Calculated properties

cyclo[CH2CH2CH2CHCHCH] adsorbed on Ir(211) was studied in RPBE//rev-vdW-DF2 (remark: the same calculation in rev-vdW-DF2 missed its lab check), where its reaction energy of formation from gaseous CH4 and gaseous H2 equals 5.00 eV.
Within optB88-vdW//rev-vdW-DF2, Cp adsorbed on Al-terminated Al3Ti(110) (remark: the same calculation in rev-vdW-DF2 missed its lab check) is found to have a reaction energy of formation from gaseous CH4 and gaseous H2 of 5.11 eV.
atomic H adsorbed on Rh(111) precovered with 11.9 F per nm² (1.01 nm² cell) was studied in r2SCAN+rVV10//rev-vdW-DF2 (remark: the same calculation in rev-vdW-DF2 missed its lab check on clean surfaces; the slab's lower magnetic state isn't used), where its formation energy E_f with respect to gaseous H2 equals 0.06 eV and its change in E_ads with respect to the pristine surface (positive = less strongly bound) equals 0.70 eV.
interstitial Cl in amorphous InGaZnO4 of low density (5.53 g/cm³) (at a site where it rests at charge -1 as a chloride ion, with Cl bonded to Ga at 2.45 Å, In at 2.65 Å, In at 2.98 Å, Fermi level at the conduction band minimum, against ½Cl2) was studied in r2SCAN (remark: a learned potential made the glass; not checked against measurements; one site in one model), where its E^f (q = -1) equals -1.49 eV.
the Cl dopant at the O site of amorphous Ga-Zn-O with cation ratio Ga:Zn = 1:5 (at an O site originally bonded to Ga at 1.80 Å, Ga at 1.82 Å, Zn at 1.96 Å, Fermi level at the conduction band minimum, against ½Cl2 and ½O2) was studied in DD-PBE0 (remark: a learned potential made the glass; not checked against measurements; one site in one model), where its E^f (q = +1) equals 3.56 eV.
interstitial hydrogen close to the interface of Al2O3 with the (0001) face of 4H-SiC (4.9 Å into the amorphous Al2O3 from interface 1, the Si face, (0001), of 4H-SiC against Al2O3, bonded to 1 O at charge +1, bonded to 2 Al at charge -1, Fermi level at the VBM of 4H-SiC, against H2 molecules) was studied in HSE06 (remark: one site in one model; its depth differs with its charge; not checked against measurements), where its defect formation energy E_f for q = -1 equals 2.86 eV.
substitutional N at the O site in a-InGaZnO with In:Ga:Zn = 3:1:1 (at an O site originally bonded to In at 2.03 Å, In at 2.06 Å, In at 2.09 Å, Fermi level at the conduction band minimum, against ½N2 and ½O2) was studied in HISS (remark: a learned potential made the glass; not checked against measurements, and a related check on crystals missed; one site in one model), where its E^f (q = +1) equals 5.50 eV and its E^f (q = -1) equals 4.30 eV.
Within rev-vdW-DF2, CH2CHCH2 adsorbed on Co/Si-terminated CoSi(100) precovered with 15.4 Si per nm² (1.17 nm² cell) (remark: this method missed its lab check on clean surfaces; the surface itself rearranges; the layer rearranges into a higher form than its reference, and a lower one may exist) is found to have a reaction energy of formation from gaseous CH4 and gaseous H2 of 1.47 eV and a change in E_ads with respect to the pristine surface (positive = less strongly bound) of -0.36 eV.
Within HSE06, interstitial N2 in an amorphous In–Ga–Zn oxide with atomic ratio In:Ga:Zn = 10:1:1 (at a site beside a void where it rests at charge 0 as an N2 molecule, with N bonded to In at 2.64 Å, and N bonded to In at 2.47 Å, Fermi level at the conduction band minimum, against N2 gas) (remark: a learned potential made the glass; not checked against measurements; without dispersion; one site in one model; includes a lasting rearrangement of the glass) is found to have an E^f (q = 0) of 1.75 eV.
the N dopant at the O site of amorphous Ga-Zn-O with cation ratio Ga:Zn = 5:1 (at an O site originally bonded to Ga at 1.83 Å, Ga at 1.86 Å, Ga at 1.93 Å, Fermi level at the conduction band minimum, against ½N2 and ½O2) was studied in r2SCAN (remark: a learned potential made the glass; not checked against measurements, and a related check on crystals missed; one site in one model; includes a lasting rearrangement of the glass), where its E^f (q = -1) equals 3.25 eV.
SiClN(C(CH3)(NCH(CH3)2))(CH(CH3)2) adsorbed on the (111) surface of NiSi terminated by both Ni and Si was studied in RPBE//rev-vdW-DF2 (remark: the same calculation in rev-vdW-DF2 missed its lab check; the surface itself rearranges), where its formation energy referenced to gas-phase CH4, NH3, SiH4, HCl and H2 equals 7.48 eV.
CHCHC adsorbed on Al/Sc-terminated Al3Sc(111) was studied in rev-vdW-DF2 (remark: this method missed its lab check), where its reaction energy of formation from gaseous CH4 and gaseous H2 equals 3.59 eV.
adsorbed SiH3SiH2 on the Ni-terminated (100) surface of δ-Ni2Si (axis convention b < a < c) was studied in rev-vdW-DF2 (remark: this method missed its lab check; a bond is so stretched that an adsorbate may be little more than its pieces), where its reaction energy of formation from gaseous SiH4 and gaseous H2 equals -2.75 eV.
Within r2SCAN+rVV10//rev-vdW-DF2, CH3CH(C)CH3 adsorbed on Al/Ni-terminated NiAl(110) (remark: the same calculation in rev-vdW-DF2 missed its lab check) is found to have a reaction energy of formation from gaseous CH4 and gaseous H2 of 3.43 eV.
SiH2N(C(CH3)(NCH3))(CH3) adsorbed on Ru/Si-terminated CsCl-type RuSi(110) was studied in RPBE//rev-vdW-DF2 (remark: the same calculation in rev-vdW-DF2 missed its lab check), where its formation energy w.r.t. CH4(g) + NH3(g) + SiH4(g) + H2(g) equals 4.40 eV.
Within r2SCAN, F_O in a-Ga2O3 (at an O site originally bonded to Ga at 1.86 Å, Ga at 1.89 Å, Ga at 1.96 Å, Fermi level at the conduction band minimum, against ½F2 and ½O2) (remark: a learned potential made the glass; not checked against measurements; one site in one model; includes a lasting rearrangement of the glass) is found to have an E^f (q = -1) of 0.70 eV.